Calculated properties

| Compound | Symmetry | System | Functional | Remark | Result |
|---|---|---|---|---|---|
| manganese selenide (MnSe) | P4/nmm | In<sub>Mn</sub>, 1 in 16 | HSEsol | - | net spin moment of the cell 5.5 μB; largest spin moment on one atom 4.323 μB |
| Al<sub>7</sub>P<sub>5</sub>As<sub>2</sub> | R3m | neutral V<sub>Al</sub> (site 5 of 7), 56-atom cell | PBEsol | doubtful: the moment doesn't fit the electron count, so bands are partly filled on this k-mesh | net spin moment of the cell 1.161 μB; largest spin moment on one atom 0.257 μB |
| K3TaSeTe3 | R3m | neutral Te-on-Ta antisite, 32-atom cell | vdW-DF-cx | doubtful: the moment doesn't fit the electron count, so bands are partly filled on this k-mesh | net spin moment of the cell 0.748 μB; largest spin moment on one atom 0.100 μB |
| aluminum tetraoxycarbide (Al<sub>4</sub>CO<sub>4</sub>) | Cmc2<sub>1</sub> | Re<sub>Al</sub> (site 3 of 3), 1 in 16 | MGGAC | - | net spin moment of the cell 2.028 μB; largest spin moment on one atom 1.409 μB |
| H<sub>6</sub>AlO<sub>4</sub>I | C2/c | Sn<sub>Al</sub>, 1 in 4 | LDA | - | net spin moment of the cell 1 μB; largest spin moment on one atom 0.640 μB |
| Ga<sub>4</sub>Al<sub>3</sub>N<sub>3</sub>P<sub>4</sub> | Cm | neutral V<sub>N</sub> (next to 1 Al and 3 Ga), 42-atom cell | r2SCAN+D4 | doubtful | net spin moment of the cell 0.093 μB; largest spin moment on one atom 0.013 μB |
| cobalt thiogallate (CoGa<sub>2</sub>S<sub>4</sub>) | I-4 | In<sub>Co</sub>, 12.5% In | PBEsol | - | net spin moment of the cell 20 μB; largest spin moment on one atom 2.061 μB |
| rocksalt cadmium sulfide | - | Ru<sub>Cd</sub>, 1 in 27 | PBEsol | doubtful: the moment doesn't fit the electron count, so bands are partly filled on this k-mesh | net spin moment of the cell 0.750 μB; largest spin moment on one atom 0.428 μB |
| InAl<sub>3</sub>P<sub>2</sub>As<sub>2</sub> | P3m1 | S<sub>P</sub> (next to 1 Al and 3 In), 1 in 18 | r2SCAN | doubtful | net spin moment of the cell 0.487 μB; largest spin moment on one atom 0.008 μB |
| TaMnFeSn | F-43m | neutral Mn vacancy, 32-atom cell | rev-vdW-DF2 | doubtful: the moment doesn't fit the electron count, so bands are partly filled on this k-mesh | net spin moment of the cell 0.770 μB; largest spin moment on one atom 0.219 μB |
| Rb2LiLuCl6 | Fm-3m | Se substituting for Cl, 8.33% Se | optB88-vdW | - | net spin moment of the cell 1 μB; largest spin moment on one atom 0.748 μB |
| antifluorite Mg2Ge | Fm-3m | Ir substituting for Mg, 1 in 32 | PBEsol+SOC | doubtful: the moment doesn't fit the electron count, so bands are partly filled on this k-mesh | net spin moment of the cell 1.622 μB; largest spin moment on one atom 0.497 μB; largest orbital moment on one atom, in size 0.249 μB |
| SbTaO<sub>4</sub> | Pnna | Mo<sub>Ta</sub>, 1 in 8 | r2SCAN | - | net spin moment of the cell 1 μB |
| lanthanum iron aluminum oxide (LaFeAl<sub>2</sub>O<sub>6</sub>) | R3 | neutral Fe<sub>Al</sub> (site 2 of 2), 40-atom cell | LDA | not the ground state | net spin moment of the cell 25 μB; largest spin moment on one atom 4.105 μB |
| Ba2IrO4 | P4/mmm | N substituting for O, 1 in 16 | TASK | not the ground state | net spin moment of the cell 8.988 μB; largest spin moment on one atom 1.747 μB |
| M'-yttrium tantalate | P2/c | Ir<sub>Ta</sub>, 1 in 4 | TM | - | net spin moment of the cell 2 μB; largest spin moment on one atom 1.097 μB |
| InAl<sub>5</sub>P<sub>2</sub>As<sub>4</sub> | P1 | neutral V<sub>As</sub> (site 3 of 4), 24-atom cell | MS0 | doubtful: the moment doesn't fit the electron count, so bands are partly filled on this k-mesh | net spin moment of the cell 0.888 μB; largest spin moment on one atom 0.069 μB |
| barium gallium niobium oxide (Ba<sub>2</sub>GaNbO<sub>6</sub>) | P4/mmm | neutral V<sub>Ba</sub>, 30-atom cell | r2SCAN | - | net spin moment of the cell 2 μB; largest spin moment on one atom 0.336 μB |
| wurtzite magnesium telluride | P6<sub>3</sub>mc | Ge<sub>Te</sub>, 1 in 18 | mTASK | - | net spin moment of the cell 1.978 μB; largest spin moment on one atom 0.669 μB |
| barium nickelate | P63mc | niobium atom occupying a nickel lattice site (Nb_Ni), 1-in-6 replacement | PBEsol | - | net spin moment of the cell 1 μB; largest spin moment on one atom 0.622 μB |
| Ag<sub>2</sub>Ga<sub>2</sub>S<sub>3</sub>Te | C2 | P<sub>S</sub> (site 1 of 2), 1 in 12 | HSE06 | doubtful | net spin moment of the cell 1 μB |
| silver zinc manganese sulfide (AgZn<sub>2</sub>MnS<sub>4</sub>) | I-42m | Sb<sub>S</sub>, 1 in 16 | HSE06 | - | net spin moment of the cell 15 μB; largest spin moment on one atom 4.147 μB |
| Bi<sub>2</sub>Fe<sub>4</sub>SO<sub>8</sub> | Pm | far pair | r2SCAN+rVV10 | not the ground state | net spin moment of the cell 40 μB; largest spin moment on one atom 4.013 μB |
| MgCd7Te8 | I-42m | V substituting for Cd (site 3 of 3), 1 in 14 | r2SCAN+rVV10 | - | net spin moment of the cell 3 μB; largest spin moment on one atom 2.672 μB |